DFT results

At the DD-PBE0 on HSE06 geometries level, the Ge_C–O_C complex in cubic diamond (C) (charge -1, spin 1/2, about C1 symmetry, nucleus: C with 4 C at 1.48 to 1.56 Å, 1.48 Å from the atom with the most spin) shows a ¹³C Fermi contact term a of -23.7 MHz, an anisotropic ¹³C HFC A_aniso (A∥ = A_iso + 2A_aniso) of 1.60 MHz and an atomic spin population (Voronoi partitioning) of 0.004 electrons.
At the r2SCAN on HSE06 geometries level, the Si_C–Si_C complex in 4H-SiC (4H polytype, charge +1, spin 1/2, on the hexagonal site of C and the hexagonal site of C, about Cs symmetry, nucleus: C with 4 Si at 1.81 to 1.92 Å, 3.21 Å from the atom with the most spin) (remark: in a test radical the isotropic part was over 25% off the all-electron value) shows a ¹³C Fermi contact term a of 3.71 MHz and an anisotropic ¹³C HFC A_aniso (A∥ = A_iso + 2A_aniso) of 2.80 MHz.